Crystal & System & Theory & Remark & Result \\
\hline
amorphous In-Ga-Zn oxide (In:Ga:Zn = 1:1:4) & Ga atom (bonded to 4 O; to 5 O without the defect; 3.43 Å from the defect) at an O vacancy holding one H (charge -1; as H on metal; the missing O was bonded to 1 Ga and 3 Zn; nearest metals Ga at 1.7 Å, Zn at 2.0 Å, Zn at 2.5 Å, Zn at 2.6 Å and Zn at 3.3 Å) & HSE06 on r2SCAN geometries & such values missed their lab check; a learned potential made the glass; it may ionize in a larger cell; metals trap two of the electrons, and in HSE06 such forms are almost never as stable as charge +1; includes a lasting rearrangement of the glass & quadrupole coupling C_Q of ⁷¹Ga -22.2 MHz \\
amorphous InGaZnO4 (cooled at 3 K/ps) & Ga atom (bonded to 5 O; 3.50 Å from the defect) at an O vacancy holding one H (charge +1; as H on metal; the missing O was bonded to 1 Ga and 3 Zn; nearest metals Ga at 1.8 Å, Zn at 1.9 Å, Zn at 2.9 Å, Zn at 3.1 Å and Ga at 3.3 Å) & LAK on r2SCAN geometries & such values missed their lab check; a learned potential made the glass; includes a lasting rearrangement of the glass & quadrupole coupling C_Q of ⁷¹Ga -7.6 MHz \\
amorphous Ga2O3 & Ga atom (bonded to 5 O; 3.95 Å from the defect) at interstitial H (charge +1; as a hydroxyl; nearest metals Ga at 2.4 Å, Ga at 2.4 Å, Ga at 2.7 Å, Ga at 2.7 Å and Ga at 2.7 Å) & DFT (r2SCAN) & such values missed their lab check; a learned potential made the glass & quadrupole coupling C_Q of ⁷¹Ga 11.8 MHz; field-gradient asymmetry η 0.42 \\
amorphous multicomponent oxide with In, Ga and Zn cations in a mole ratio of 2:1:1 & Ga atom (bonded to 5 O; 3.76 Å from the defect) at an O vacancy holding one H (charge +1; as H on metal; the missing O was bonded to 2 Ga and 1 Zn; nearest metals Ga at 1.8 Å, Zn at 1.9 Å, Ga at 2.6 Å, Ga at 2.7 Å and Ga at 3.7 Å) & LAK on r2SCAN geometries & such values missed their lab check; a learned potential made the glass & quadrupole coupling C_Q of ⁷¹Ga 9.6 MHz \\
amorphous ternary oxide containing indium and gallium in a mole ratio of 1 to 2 & Ga atom (bonded to 5 O at 1.86 to 2.02 Å), defect-free, melt-quenched sample 1 & r2SCAN with semicore states & such values missed their lab check; a learned potential made the glass & quadrupole coupling C_Q of ⁷¹Ga 16.2 MHz \\
amorphous multicomponent oxide with In, Ga and Zn cations in a mole ratio of 1:3:2 & Ga atom (bonded to 4 O; 3.16 Å from the defect) at an O vacancy holding one H (charge +1; as H on metal; the missing O was bonded to 2 In and 1 Ga; nearest metals Ga at 1.8 Å, In at 2.1 Å, In at 2.2 Å, Ga at 3.1 Å and Ga at 3.2 Å) & HSE06 on r2SCAN geometries & such values missed their lab check; a learned potential made the glass & quadrupole coupling C_Q of ⁷¹Ga 18.0 MHz \\
amorphous In-Ga-Zn oxide (In:Ga:Zn = 1:2:1) & Ga atom (bonded to 5 O; to 4 O without the defect; 3.94 Å from the defect) at an O vacancy (charge +2; the missing O was bonded to 1 In and 2 Ga; nearest metals In at 1.8 Å, Ga at 2.1 Å, Ga at 2.9 Å, Zn at 3.2 Å and Ga at 3.3 Å) & LAK on r2SCAN geometries & such values missed their lab check; a learned potential made the glass & quadrupole coupling C_Q of ⁷¹Ga -35.4 MHz \\
amorphous multicomponent oxide with In, Ga and Zn cations in a mole ratio of 1:1:2 & Ga atom (bonded to 4 O at 1.80 to 1.92 Å), defect-free, melt-quenched sample 4 & HSE06 on r2SCAN geometries & such values missed their lab check; a learned potential made the glass & quadrupole coupling C_Q of ⁷¹Ga 18.2 MHz \\
amorphous ternary oxide containing gallium and zinc in a mole ratio of 1 to 2 & Ga atom (bonded to 4 O; 3.87 Å from the defect) at an O vacancy (charge +2; the missing O was bonded to 1 Ga and 2 Zn; nearest metals Zn at 2.5 Å, Zn at 2.5 Å, Ga at 2.9 Å, Ga at 3.1 Å and Ga at 3.4 Å) & LAK on r2SCAN geometries & such values missed their lab check; a learned potential made the glass; includes a lasting rearrangement of the glass & quadrupole coupling C_Q of ⁷¹Ga -21.9 MHz \\
amorphous Ga-Zn oxide (Ga:Zn = 5:1) & Ga atom (bonded to 4 O; 3.89 Å from the defect) at interstitial H (charge -1; as H on metal; nearest metals Ga at 1.7 Å, Ga at 2.0 Å, Ga at 2.5 Å, Zn at 2.9 Å and Ga at 3.1 Å) & DFT (r2SCAN) & such values missed their lab check; a learned potential made the glass; usually not the lowest form at this charge & quadrupole coupling C_Q of ⁷¹Ga -20.8 MHz; field-gradient asymmetry η 0.43 \\
amorphous multicomponent oxide with In, Ga and Zn cations in a mole ratio of 2:2:1 & Ga atom (bonded to 5 O; 3.66 Å from the defect) at interstitial H (charge +1; as a hydroxyl; nearest metals Ga at 2.4 Å, In at 2.5 Å, Ga at 2.5 Å, Zn at 2.6 Å and Ga at 2.9 Å) & DFT (r2SCAN) & such values missed their lab check; a learned potential made the glass & quadrupole coupling C_Q of ⁷¹Ga -8.4 MHz; field-gradient asymmetry η 0.25 \\
amorphous multicomponent oxide with In, Ga and Zn cations in a mole ratio of 1:4:1 & Ga atom (bonded to 5 O at 1.83 to 2.18 Å), defect-free, melt-quenched sample 1 & HSE06 on r2SCAN geometries & such values missed their lab check; a learned potential made the glass & quadrupole coupling C_Q of ⁷¹Ga -25.2 MHz \\
amorphous In-Ga-Zn oxide (In:Ga:Zn = 3:1:2) & Ga atom (bonded to 4 O; to 5 O without the defect; 2.40 Å from the defect) at an O vacancy (charge +2; the missing O was bonded to 2 In, 1 Ga and 1 Zn; nearest metals In at 2.1 Å, In at 2.3 Å, Ga at 2.4 Å, Zn at 2.9 Å and Ga at 3.3 Å) & DFT (r2SCAN) & such values missed their lab check; a learned potential made the glass; includes a lasting rearrangement of the glass & quadrupole coupling C_Q of ⁷¹Ga 12.1 MHz; field-gradient asymmetry η 0.31 \\